Simulation summary

crystal	symmetry	method	shear modulus G [GPa]	Young's modulus [GPa]	Poisson's ratio	ρ [g/cm3]	bulk modulus B [GPa]	universal elastic anisotropy index
Mo2CrPtN	P4/mmm	r2SCAN meta-GGA	128	328	0.28	11.4	241	0.51